DFT results

Q: What does r2SCAN + spin-orbit coupling give for CB electrons in Ge7Si25 (P1, No. 1) (remark: The undoped crystal's own electrons and holes change the coefficient by 10 μV/K or more up to 10¹⁹ per cm³ at 900 K, and the second set's often at heavier doping and lower temperature too. Those values hang on the gap, and on giving electrons and holes the same relaxation time. r2SCAN usually makes a gap too narrow. HSE06 gives these bands a gap of 1.04 eV)?
A: The highest power factor over relaxation time (900 K) is 76 ×10¹⁰ W/(m K² s).

Task: estimate the HSE result for RbY6C2Br12 (P-1, No. 2).
Answer: theoretical band gap 0.98 eV

Task: estimate the r²SCAN result for Ti3VFe2 (P4/mmm, No. 123).
Answer: states at the Fermi level per eV per atom of its element (Ti 3d) 0.34, states at the Fermi level per eV per atom of its element (V 3d) 0.31 and states at the Fermi level per eV per atom of its element (Fe 3d) 0.34

Task: estimate the r²SCAN result for VPd5Cu2 (I4/mmm, No. 139).
Answer: field gradient Vzz (V) -2.35 ×10²¹ V/m², field gradient's asymmetry (V) 0.03, quadrupole coupling size (V) 2.96 MHz, highest NQR line (V) 0.634 MHz, field gradient Vzz (Cu) -0.32 ×10²¹ V/m² and field gradient's asymmetry (Cu) 0.36